Q: What does r2SCAN give for Co on Si's site in 3C-SiC in F-43m (net spin 4 μB at charge -1 and 3 μB at charge -2) (remark: the spin is unsure; this method missed its lab check)?
A: The ε(1-/2-) − Ev is 1.71 eV and the Ec − ε(1-/2-) is 0.01 eV.

Q: What does DD-r²SCAN give for Mn on Ti's site in anatase TiO2 in I41/amd (net spin 3 μB at charge 0 and 4 μB at charge -1)?
A: The ε(0/1-) − Ev is 2.48 eV and the Ec − ε(0/1-) is 1.49 eV.

Task: estimate the r²SCAN with HSE06 band edges result for a silver interstitial defect (Ag_i) in MgZnO2 in Pmc21 (an ordered alloy) (remark: a lower state may be missing; less sure for a partly filled d or f shell; an unsure finite-size correction; the host's gap may be too narrow).
Answer: ε(2+/1+) − Ev 0.62 eV and Ec − ε(2+/1+) 3.25 eV

Q: What does r2SCAN give for Al on Si's site next to Ge on Si's site in alpha-quartz SiO2 in P3221 (net spin 2 μB at charge +1 and 1 μB at charge 0, in a metastable form at charge +1) (remark: the pair isn't bound at some charges; one charge would lose its carrier to a band; depends on the cell's size; this method missed its lab check)?
A: The ε(1+/0) − Ev is -0.21 eV and the Ec − ε(1+/0) is 6.82 eV.

Q: What does HSE06 give for tungsten substituting for hafnium (W_Hf) in o-HfO2 in Pca21 (net spin 1 μB at charge +1 and 2 μB at charge 0)?
A: The ε(1+/0) − Ev is 3.43 eV and the Ec − ε(1+/0) is 2.65 eV.

Task: estimate the HISS result for a vacancy–silicon defect pair (V_N–Si_Al) in 2H-AlN (net spin 0 μB at charge 0 and 1 μB at charge -1) (remark: this method missed its lab check).
Answer: ε(0/1-) − Ev 5.34 eV and Ec − ε(0/1-) 1.28 eV

Task: estimate the DD-RSH-CAM result for phosphorus substituting for sulfur (P_S) in sphalerite (ZnS) (remark: not converged with the cell's size; this method missed its lab check).
Answer: ε(1+/0) − Ev 0.95 eV and Ec − ε(1+/0) 3.15 eV

Task: estimate the r2SCAN result for a vacancy–calcium defect pair (V_Al–Ca_Al) in alpha-Al2O3 (in its lowest form at each charge) (remark: not checked against measurements).
Answer: ε(2-/3-) − Ev 1.33 eV, shift per unit pressure of the (-2/-3) defect level measured from the valence band edge, ET − EV 11 meV/GPa and pressure derivative of the (-2/-3) level depth below the conduction-band minimum 38 meV/GPa

Q: What does HISS give for phosphorus substituting for oxygen (P_O) in β-Ga2O3 in C2/m (on the O site with 4 Ga neighbours at a mean 2.01 Å, net spin 0 μB at charge +5 and 1 μB at charge +4) (remark: it has rearranged away from the named sites; the same atoms are lower as another defect; one charge is never the lowest (negative U); an unsure charge correction; this method missed its lab check)?
A: The ε(5+/4+) − Ev is 3.50 eV and the Ec − ε(5+/4+) is 1.89 eV.

Task: estimate the HSE06 result for beryllium substituting for titanium (Be_Ti) in tetragonal BaTiO3 (remark: the perfect host is probably unstable at 0 K; the host's gap is unsure).
Answer: ε(2+/1+) − Ev 0.73 eV and Ec − ε(2+/1+) 2.62 eV

Task: estimate the G0W0@r²SCAN + r²SCAN+rVV10 relaxation energies result for ruthenium substituting for zinc (Ru_Zn) in MgZnSe2 in P-4m2 (an ordered alloy) (remark: less sure for a partly filled d or f shell; the host's gap may be too narrow; not converged with the cell's size; not checked against measurements).
Answer: ε(2+/1+) − Ev 0.86 eV

Q: What does r2SCAN give for W on Hf's site next to interstitial H in HfZrO4 in Pc (net spin 0 μB at charge +3 and 1 μB at charge +2) (remark: the pair isn't bound at some charges; this method missed its lab check)?
A: The ε(3+/2+) − Ev is 2.29 eV and the Ec − ε(3+/2+) is 2.18 eV.

Task: estimate the r2SCAN result for a gallium–aluminum defect pair (Ga_Mg–Al_Mg) in MgO in Fm-3m (in its lowest form at each charge) (remark: the pair may not be bound; not checked against measurements).
Answer: ε(2+/0) − Ev 4.52 eV, shift per unit pressure of the (+2/0) defect level measured from the valence band edge, ET − EV 37 meV/GPa and pressure derivative of the (+2/0) level depth below the conduction-band minimum 24 meV/GPa

Task: estimate the G0W0@r²SCAN + r²SCAN relaxation energies result for cadmium substituting for calcium (Cd_Ca) in CaF2 in Fm-3m (remark: the host's gap may be too narrow; not converged with the cell's size; not checked against measurements).
Answer: ε(0/2-) − Ev 9.33 eV

Task: estimate the r2SCAN result for chromium substituting for aluminum (Cr_Al) in cubic AlAs (net spin 3 μB at charge 0 and 4 μB at charge -1) (remark: this method missed its lab check).
Answer: ε(0/1-) − Ev 1.05 eV and Ec − ε(0/1-) 0.76 eV

Q: What does HSE06 give for palladium substituting for gallium (Pd_Ga) in GaAl7N8 in Cm (an ordered alloy) (remark: less sure for a partly filled d or f shell; the host's gap may be too narrow)?
A: The ε(1+/0) − Ev is 1.06 eV, the Ec − ε(1+/0) is 4.17 eV, the ε(0/1-) − Ev is 2.48 eV, the Ec − ε(0/1-) is 2.75 eV, the ε(1-/2-) − Ev is 3.50 eV and the Ec − ε(1-/2-) is 1.73 eV.

Task: estimate the HSE06 result for manganese substituting for aluminum (Mn_Al) in Al2SbAs in P-4m2 (an ordered alloy) (remark: spin-orbit coupling matters here, and is left out; less sure for a partly filled d or f shell; this method missed its lab check).
Answer: ε(0/1-) − Ev 0.38 eV and Ec − ε(0/1-) 0.96 eV

Task: estimate the r²SCAN with HSE06 band edges result for a palladium interstitial defect (Pd_i) in C-type La2O3 (remark: a lower state may be missing; the guest may have taken a host atom's site; less sure for a partly filled d or f shell; r2SCAN misplaces the host's 4f levels; the host's gap may be too narrow).
Answer: ε(0/2-) − Ev 4.12 eV and Ec − ε(0/2-) 0.81 eV

Q: What does DD-RSH-CAM give for sodium substituting for zinc (Na_Zn) in Zn2SnO4 in P4122 (on the 4a site with 6 O neighbours at a mean 2.12 Å) (remark: the carriers may be the host's own; a charge may not be stable; the host's gap may be too wide; this method missed its lab check)?
A: The ε(1+/0) − Ev is 1.56 eV and the Ec − ε(1+/0) is 3.22 eV.